Simulation summary

crystal; space group; functional; result
C16H14N4; P-1; r2SCAN+rVV10; "carbon 2p occupation number per atom 2.7; C 2p-band center vs. VBM (occupied states) -5.62 eV; hydrogen 1s occupation number per atom 0.7; H 1s-band center vs. VBM (occupied states) -6.83 eV; nitrogen 2p occupation number per atom 3.5; N 2p-band center vs. VBM (occupied states) -5.14 eV"
Ga4ZnLa5; P4/mmm; DFT-r2SCAN; "lanthanum 5d occupation number per atom 2.3; occupied La 5d band center relative to the Fermi level -1.80 eV; lanthanum 4f occupation number per atom 0.2; occupied La 4f band center relative to the Fermi level -0.93 eV; zinc 3d occupation number per atom 9.9; occupied Zn 3d band center relative to the Fermi level -7.17 eV"
Ga9Pd2La3; Immm; DFT-r2SCAN; "lanthanum 5d occupation number per atom 2.2; occupied La 5d band center relative to the Fermi level -2.71 eV; lanthanum 4f occupation number per atom 0.2; occupied La 4f band center relative to the Fermi level -1.91 eV; palladium 4d occupation number per atom 9.2; occupied Pd 4d band center relative to the Fermi level -3.40 eV"
AmTeO5; P-1; DFT-r2SCAN; "tellurium 5p occupation number per atom 1.2; Te 5p-band center vs. VBM (occupied states) -6.04 eV; oxygen 2p occupation number per atom 4.9; O 2p-band center vs. VBM (occupied states) -2.93 eV"
AlAu2Cu4; I4/mmm; DFT-r2SCAN; "copper 3d occupation number per atom 9.8; occupied Cu 3d band center relative to the Fermi level -2.91 eV; gold 5d occupation number per atom 9.7; occupied Au 5d band center relative to the Fermi level -5.29 eV; aluminum 3p occupation number per atom 2.8; occupied Al 3p band center relative to the Fermi level -4.27 eV"
Zn2AuBa8; C2/m; DFT-r2SCAN; "barium 5p occupation number per atom 6.0; occupied Ba 5p band center relative to the Fermi level -14.63 eV; gold 5d occupation number per atom 9.8; occupied Au 5d band center relative to the Fermi level -4.98 eV; zinc 3d occupation number per atom 10; occupied Zn 3d band center relative to the Fermi level -7.29 eV"
K2Mg[B6O7(OH)6]2·4H2O; P-1; DFT-r2SCAN; "potassium 3p occupation number per atom 6.0; K 3p-band center vs. VBM (occupied states) -10.76 eV; hydrogen 1s occupation number per atom 0.4; H 1s-band center vs. VBM (occupied states) -6.32 eV; boron 2p occupation number per atom 1.1; B 2p-band center vs. VBM (occupied states) -5.07 eV"
UCaCsBr6; P-31c; r2SCAN+U; "cesium 5p occupation number per atom 6.0; Cs 5p-band center vs. VBM (occupied states) -8.73 eV; uranium 6d occupation number per atom 1.7; uranium 5f occupation number per atom 3.2; U 5f-band center vs. VBM (occupied states) -0.07 eV; bromine 4p occupation number per atom 5.5"